Computed values

- zincblende GaP [F-43m], Mg_Ga-Zn_Ga pair, charge -1, spin 1/2, about Cs symmetry, nucleus: P with 4 Ga at 2.35 to 2.37 Å, 3.73 Å from the atom with the most spin, mean of 2 alike: HSE06 (remark: probably depends on the cell's size; the isotropic part lacks core polarization) isotropic ³¹P hyperfine coupling a 8.99 MHz, axial ³¹P hyperfine coupling b (A∥ = a + 2b) 12.9 MHz
- zinc-blende InP [F-43m], N on P's site next to a vacancy of In, charge -2, spin 1/2, about Cs symmetry, nucleus: P with 3 In at 2.55 to 2.56 Å, with the most spin: HSE06 (remark: the isotropic part lacks core polarization) isotropic ³¹P hyperfine coupling a 287 MHz, axial ³¹P hyperfine coupling b (A∥ = a + 2b) 241 MHz
- zircon-type HfSiO4, Al_Si-P_Si pair, charge -1, spin 1/2, about C1 symmetry, nucleus: P with 4 O at 1.60 to 1.69 Å, part of the defect and with the most spin: HSE06 (remark: this charge is never the stable one; the isotropic part lacks core polarization) isotropic ³¹P hyperfine coupling a 2937 MHz, axial ³¹P hyperfine coupling b (A∥ = a + 2b) 130 MHz
- wurtzite GaN [P63mc], Mn_Ga-P_N pair, charge +1, spin 3/2, about Cs symmetry, nucleus: P with 1 Mn at 2.21 Å and 3 Ga at 2.25 to 2.26 Å, part of the defect, 2.21 Å from the atom with the most spin: HSE06 (remark: the isotropic part lacks core polarization) isotropic ³¹P hyperfine coupling a -53.9 MHz, axial ³¹P hyperfine coupling b (A∥ = a + 2b) -24.0 MHz